Compound	Space group	Case	Method	Remark	Isotropic ⁶⁹Ga hyperfine coupling a [MHz]	Axial ⁶⁹Ga hyperfine coupling b (A∥ = a + 2b) [MHz]
α-gallium(III) nitride	-	(Fe_Ga–P_N) defect complex, charge -1, spin 2, about Cs symmetry, nucleus: Ga with 4 N at 1.90 to 1.96 Å, 3.27 Å from the atom with the most spin, mean of 2 alike	r²SCAN on HSE06 geometries	the isotropic part lacks core polarization; in a test radical the isotropic part was over 25% off the all-electron value	9.41	0.70
β-Ga2O3	C2/m	Ca on Ga's site next to Si on Ga's site, charge +1, spin 1/2, on the Ga site with 4 O at a mean 1.84 Å and the Ga site with 6 O at a mean 2.00 Å, about C1 symmetry, nucleus: Ga with 4 O at 1.81 to 1.91 Å, 1.91 Å from the atom with the most spin	PBEsol on HSE06 geometries	the isotropic part lacks core polarization	-57.3	1.30